Calculated properties

| Crystal | System | Functional | d_max(C-H) within the adsorbate [Å] | C–C bond distance in the adsorbate [Å] | d(C–O) in the adsorbate [Å] | d(O–H) in the adsorbate [Å] |
|---|---|---|---|---|---|---|
| CH3CH2OH adsorbed on Ir(111) precovered with 1.9 (MeCp) per nm² | 1.61 nm² cell | rev-vdW-DF2 | 1.11 | 1.51 | 1.45 | 0.99 |